First-principles data

With PET-OMat-S (machine-learned potential), we obtain for Zr substituting for Mo (12-fold site) in Mo3B2 (P4/mbm) (1 in 18) an energy of substitution of 0.13 eV. With MACE-MPA-0+D3(BJ) (machine-learned potential), we obtain for As substituting for P (site 2 of 2) in HgP2 (Cm) (1 in 24) an energy of substitution of 0.06 eV. With hybrid DFT (HSE06), we obtain for Na substituting for Rb in alpha-RbN3 (I4/mcm) (1 in 8) (remark: doubtful: it includes the strain energy of another functional's geometry) an energy of substitution of 0.64 eV. With DFT (r2SCAN), we obtain for W substituting for Re (site 2 of 3) in Re₆Cs₄Se₁₃ (#15) (on 1 of 12 sublattice sites) an energy of substitution of 0.24 eV. Calculations on vanadium substituting for Ti in half-Heusler PtTiGe (on 1 of 8 sublattice sites) with hybrid DFT (HSE06) (remark: doubtful: it includes the strain energy of another functional's geometry) yield an energy of substitution of 1.54 eV. Calculations on Sb substituting for Se (site 2 of 3) in Zn₄Cd₂S₃Se₃ (#6) (on 1 of 6 sublattice sites) with DFT (LDA) (remark: doubtful: it includes the strain energy of another functional's geometry) yield an energy of substitution of 2.19 eV. Calculations on Bi substituting for As (site 5 of 7) in Ga₆InAs₇ (#8) (on 1 of 21 sublattice sites) with SevenNet-l3i5 (machine-learned potential) yield an energy of substitution of 1.06 eV. Calculations on Cu substituting for Ir in AlCoIrTi (#99) (on 1 of 8 sublattice sites) with rVV10 (remark: doubtful: it includes the strain energy of another functional's geometry) yield an energy of substitution of 1.22 eV. Calculations on Cu substituting for Au (5-fold site) in Al₄Au₂YSi (#129) (on 1 of 8 sublattice sites) with r2SCAN-L (remark: doubtful: it includes the strain energy of another functional's geometry) yield an energy of substitution of 0.52 eV. With hybrid DFT (HSE06), we obtain for Ba substituting for Cs in CsCl₂ (#139) (on 1 of 10 sublattice sites) (remark: doubtful: the cell's symmetry or starting geometry may have kept it from a lower structure) an energy of substitution of -2.70 eV. Calculations on Rb substituting for Ba (10-fold site) in Ba₂GeBi₂ (#12) (on 1 of 12 sublattice sites) with WC (remark: doubtful: it includes the strain energy of another functional's geometry) yield an energy of substitution of 1.60 eV. With DFT (r2SCAN), we obtain for Co substituting for Ta in cubic TaKO₃ (on 1 of 8 sublattice sites) an energy of substitution of 10.57 eV. With DFT-PBEsol, we obtain for P substituting for Ge (site 2 of 7) in Sn2Si5Ge7 (P1) (1 in 14) (remark: doubtful) an energy of substitution of 0.14 eV. With r2SCAN+rVV10, we obtain for Ca substituting for Ba in Bi₃TiBa (#194) (on 1 of 6 sublattice sites) (remark: doubtful: it includes the strain energy of another functional's geometry) an energy of substitution of 1.28 eV. With hybrid DFT (HSE06), we obtain for Ti substituting for Sc in Al₈CoSc₂ (#123) (on 1 of 8 sublattice sites) an energy of substitution of 0.36 eV. Calculations on Ag substituting for Cu (site 1 of 4) in Cu₈YMg₃ (#8) (on 1 of 24 sublattice sites) with BEEF-vdW (remark: doubtful: it includes the strain energy of another functional's geometry) yield an energy of substitution of 0.27 eV. With hybrid DFT (HSE06), we obtain for Ag substituting for Na (6-fold site) in Na₃Fr₂I₅ (#12) (on 1 of 9 sublattice sites) (remark: doubtful: it includes the strain energy of another functional's geometry) an energy of substitution of 2.32 eV. With MACE-MPA-0 (machine-learned potential), we obtain for Nb substituting for Hf in Co₃MnHf₂ (#194) (on 1 of 12 sublattice sites) (remark: not the ground state) an energy of substitution of 0.53 eV. With r2SCAN+D3(BJ), we obtain for Ru substituting for Sb (3-fold site) in Sb₂AsS₂ (#12) (on 1 of 12 sublattice sites) an energy of substitution of 1.51 eV. Calculations on K substituting for Ba in Sn₂IrRhBa (#119) (on 1 of 5 sublattice sites) with PET-OMat-S (machine-learned potential) yield an energy of substitution of 1.27 eV. With vdW-DF3-opt2, we obtain for Ge substituting for Si (3-fold site) in Ni₂Hf₃Si₄ (#12) (on 1 of 12 sublattice sites) (remark: doubtful: it includes the strain energy of another functional's geometry) an energy of substitution of 0.54 eV. With PET-OMAD-S (machine-learned potential), we obtain for Sn substituting for Si (6-fold site) in Ni3Si4 (R-3m) (1 in 16) an energy of substitution of 0.36 eV. Calculations on Cu substituting for Mn in TiMnNa₂S₄ (#10) (on 1 of 4 sublattice sites) with DFT (r2SCAN) yield an energy of substitution of 2.18 eV. Calculations on Zn substituting for Ga in ScGaAl (P-6m2) (1 in 12) with r2SCAN+SOC (remark: doubtful: it includes the strain energy of another functional's geometry) yield an energy of substitution of 0.11 eV. With SevenNet-l3i5 (machine-learned potential), we obtain for Cd substituting for Cu in CuNaRb₂F₆ (#225) (on 1 of 4 sublattice sites) an energy of substitution of -0.61 eV. With rVV10, we obtain for As substituting for Se (site 3 of 5) in Mo3VSe7Te (Cm) (1 in 28) an energy of substitution of 1.22 eV. With hybrid DFT (HSE06), we obtain for Br substituting for S (next to 4 Cd) in ZnCd₄S₄Te (#119) (on 1 of 12 sublattice sites) (remark: doubtful: it includes the strain energy of another functional's geometry) an energy of substitution of 1.17 eV. Calculations on Sb substituting for Sn in Ag5InSn (P4/mmm) (1 in 4) with DFT (r2SCAN) (remark: doubtful) yield an energy of substitution of -0.11 eV. Calculations on Nb substituting for Si in CsCl-type RuSi (#221) (on 1 of 16 sublattice sites) with MS-B86bl (remark: doubtful: it includes the strain energy of another functional's geometry) yield an energy of substitution of 1.27 eV. Calculations on Ge substituting for Sb (site 1 of 4) in Al₇P₂AsSb₄ (#160) (on 1 of 16 sublattice sites) with r2SCAN+D3(BJ) (remark: doubtful: it includes the strain energy of another functional's geometry) yield an energy of substitution of 0.72 eV. Calculations on Cd substituting for Al (site 3 of 3) in Al₃Ga₂In₂As₇ (#8) (on 1 of 9 sublattice sites) with hybrid DFT (HSE06) (remark: doubtful: it includes the strain energy of another functional's geometry) yield an energy of substitution of 1.69 eV. Calculations on Ca substituting for Ba in NiAs-type BaO (on 1 of 18 sublattice sites) with SCAN+rVV10 (remark: doubtful: it includes the strain energy of another functional's geometry) yield an energy of substitution of -0.05 eV.